Simulation summary

Formula & Symmetry & Theory & Remark & Formation enthalpy [eV/atom] \\
\hline
orthorhombic TaTi2Hf2N5 & Imm2 & vdW-DF & doubtful: it includes the strain energy of another functional's geometry & -1.7 \\